First-principles data

The reaction P=O + H2O → P(OH)-OH of one molecule with one P=O bond in BPSG dielectric containing three boron and two phosphorus atoms per 14 silicon atoms (represented by Si$_{28}$B$_{6}$P$_{4}$O$_{75}$) (at one 1.45 Å bond picked as typical, with the attacked P bonded to O at 1.45, O at 1.57, O at 1.57 and O at 1.58 Å, and the double bond's O to P at 1.45 Å, the 1st of 2 such) was studied in rev-vdW-DF2 on r²SCAN+rVV10 geometries (remark: barely checked against measurements; the glass is a bond-switching model; other bonds change too; probably about 0.2 eV too low, to judge by coupled cluster on molecules; includes the molecule's move from another atom, where it may react more easily), where its E$_{TS}$ − E(lowest state of the molecule beside the bond) equals 1.35 eV.

Within rev-vdW-DF2, a 3-atom Rh cluster on the bare α-MoO$_{3}$(010) surface (lowest form found, unreacted with the surface) (remark: the same calculation in r2SCAN+rVV10 missed its lab check; an atom lies within the surface) is found to have an E$_{detach}$ (one atom to an isolated adatom) of 0.50 eV.

the gas-phase reaction MoOF4 + B(OH)(OSiH3)2 → Mo(OB(OSiH3)2)(OH)F4 (second reactant: a molecular model of boron's hydroxyl; surface modeled: silica) was studied in PBE0-D3(BJ)//ωB97X-D3(BJ) (ωB97X-V for some structures) (remark: not checked against measurements), where its enthalpic barrier at 298 K from infinitely separated reactants along the singlet reaction path equals 102.7 kJ mol⁻¹.

the fourth intermediate in the aqueous cleavage of the Si-N bond of Si(NH2)3-NHSi(OH)3 (a cluster model of silicon nitride) by acid hydrolysis with H3O⁺ (3 further explicit waters, etchant at 1 mol/L, associative path; at this point: adduct) was studied in B3LYP-D4/C-PCM, where its Si(central)–N(leaving) bond length equals 1.857 Å, its Si–O distance to the incoming group equals 1.646 Å and its ∠(new bond, bond to LG) equals 111 °.

Within harmonic transition-state theory on r²SCAN+rVV10//rev-vdW-DF2, TiH(NH)F(a) → Ti(NH)F(a) + H(a) on TiN(100)-N/Ti (remark: the same calculation in rev-vdW-DF2 missed its lab check on barriers) is found to have a log10 of the forward rate coefficient in s⁻¹ at 200 °C of -1.7, a log10 of the forward rate coefficient in s⁻¹ at 300 °C of 0.9, a log10 of the forward rate coefficient in s⁻¹ at 400 °C of 2.7 and a log10(k$_{rev}$/s⁻¹) at 300 °C, per site at unit coverages of 8.8.

I loss from SiH$_{2}$I$_{2}$* to give SiH$_{2}$I* and I* on Si-terminated C49-TiSi$_{2}$(021) (a axis shortest, b axis longest) was studied in rev-vdW-DF2 (remark: this method missed its lab check; it probably has a faster way to split; the saddle is mainly another motion than the bond's breaking; further bonds break past the saddle), where its barrier height from the adsorbed reactant to the transition state equals 0.03 eV and its saddle-point energy with respect to the gaseous reactant equals -0.46 eV.

Within rev-vdW-DF2, CH2NH adsorbed on Al-terminated γ-TiAl(110) is found to have a C–N bond distance in the adsorbate of 1.44 Å and a N–H bond distance in the adsorbate of 1.02 Å.

the dissociation of Al(iPr-AMD)(C$_{2}$H$_{5}$)* into Al(C$_{2}$H$_{5}$)* and iPr-AMD* on the Al/Co-terminated CoAl(110) surface (iPr-amd: N,N'-diisopropylacetamidinate) was studied in rev-vdW-DF2 (remark: this method missed its lab check), where its barrier height from the adsorbed reactant to the transition state equals 0.43 eV.